Calculations on C8H8INO4S in P-1 with r²SCAN+rVV10 yield a C 2p electron count per atom (filled states) of 2.7, a mean energy of the filled carbon 2p states measured from the valence band edge of -4.78 eV, a H 1s electron count per atom (filled states) of 0.6, a mean energy of the filled hydrogen 1s states measured from the valence band edge of -5.88 eV, an O 2p electron count per atom (filled states) of 4.7 and a mean energy of the filled oxygen 2p states measured from the valence band edge of -3.81 eV.